DFT results

PBE gives a two-dimensional crystal of ordered Zr0.5Ti0.5SSe an IP of 5.55 eV.
r2SCAN gives a two-dimensional crystal of SnPtSe4 (+0.5% in-plane biaxial strain) an IP of 5.82 eV.
rSCAN predicts that a two-dimensional crystal of ordered W0.5Mo0.5Se2 (+3% in-plane biaxial strain) has an IP of 5.55 eV.
LDA+SOC gives a two-dimensional crystal of ordered W0.5Mo0.5Te2 (-1.2% in-plane biaxial strain) an IP of 4.83 eV.
PBEsol predicts that a two-dimensional crystal of aluminum monoselenide (uniaxial strain of +1.5% parallel to the shortest primitive vector, no Poisson relaxation) has an IP of 5.13 eV.
PW91 gives a two-dimensional crystal of ordered W0.75Mo0.25S1.75Te0.25 (-2.4% in-plane biaxial strain) (remark: doubtful) an IP of 5.21 eV.
RPBE predicts that a two-dimensional crystal of Ge2SbAlS5 (+0.8% in-plane biaxial strain) (remark: doubtful) has an IP of 4.78 eV.
PBE predicts that a sheet of GeSe (+0.5% biaxial strain in its plane) (remark: doubtful) has an IP of 5.56 eV.
HSE06@PBE predicts that a sheet of SnS2 (+0.75% biaxial strain in its plane) has an IP of 7.37 eV.
PBEsol predicts that a sheet of SnSSe (+2% biaxial strain in its plane) (remark: doubtful) has an IP of 6.53 eV.
PBE+D3(BJ) gives a sheet of Ga2SeS (-2% biaxial strain in its plane) (remark: doubtful) an IP of 5.98 eV.
HSE06@PBE gives a two-dimensional crystal of NbWReS6 (+3.6% in-plane biaxial strain) an IP of 5.72 eV.
PBE predicts that a sheet of GaS has an IP of 6.24 eV.
PBE predicts that a two-dimensional crystal of ordered Sn0.5Ge0.5Bi2Te4 (uniaxial strain of +2% parallel to the shortest primitive vector, no Poisson relaxation) has an IP of 4.16 eV.
r2SCAN predicts that a two-dimensional crystal of ScGe2SbS5 (uniaxial strain of +2% parallel to the shortest primitive vector, no Poisson relaxation) (remark: doubtful) has an IP of 6.64 eV.
r2SCAN gives a sheet of Ge2SSe (+1% biaxial strain in its plane) (remark: doubtful: it relaxed to a cell whose proportions differ from the given one's by over 8%) an IP of 5.31 eV.
PBE gives a sheet of Hf3ZrSe8 (+2.25% biaxial strain in its plane) an IP of 5.79 eV.
HSEsol gives a two-dimensional crystal of BiSbSe3 (+2% in-plane biaxial strain) an IP of 6.15 eV.
PBE gives a sheet of MoTe2 (-1% biaxial strain in its plane) an IP of 4.79 eV.
PBEsol predicts that a sheet of Sb2Te2Se (+2% biaxial strain in its plane) has an IP of 5.06 eV.
PBE gives a two-dimensional crystal of copper(II) fluoride (+1.2% in-plane biaxial strain) an IP of 7.56 eV.
SCAN predicts that a two-dimensional crystal of antimony trisulfide (uniaxial strain ε_xx = +1.6%, x ∥ shortest lattice vector) has an IP of 6.11 eV.
rVV10 predicts that a two-dimensional crystal of GeSb2Se2Te2 (remark: doubtful) has an IP of 5.97 eV.
rSCAN gives a two-dimensional crystal of cadmium bromide (at the lattice parameters of CdCl2) an IP of 7.39 eV.
PBE predicts that a sheet of ScBiSb2Te6 (+0.5% biaxial strain in its plane) (remark: doubtful) has an IP of 4.82 eV.
rev-vdW-DF2 gives a two-dimensional crystal of germanium monosulfide (at the lattice parameters of GeSe) an IP of 5.41 eV.
r2SCAN gives a two-dimensional crystal of mercuric chloride an IP of 8.05 eV.
HSE06@PBE gives a two-dimensional crystal of Sb2Se2Te (+4.5% in-plane biaxial strain) (remark: doubtful) an IP of 5.54 eV.
HSE06+SOC predicts that a two-dimensional crystal of HfSSe (remark: doubtful) has an IP of 6.17 eV.
PBEsol predicts that a two-dimensional crystal of GST124 (remark: doubtful) has an IP of 4.57 eV.
PBEsol gives a two-dimensional crystal of ordered ZrS1.5Se0.5 (+0.8% in-plane biaxial strain) an IP of 6.70 eV.
HSEsol predicts that a sheet of ScInSb2Te6 (remark: doubtful) has an IP of 5.28 eV.